## CuGa5S8 [P-42m]
HSE06 results
computed band gap: 2.28 eV
experiment: CuGa5S8 (amorphous): band gap 2.0 eV (film, spray-pyrolysed)

## triclinic Y8AgIn7O24 [P-1]
r2SCANh results
computed band gap: 1.58 eV

## rhombohedral GeB2O4 [R-3]
r²SCAN results
computed band gap: 3.74 eV

## cubic Tl12Si5O16 [I23]
r²SCAN results
computed band gap: 0.93 eV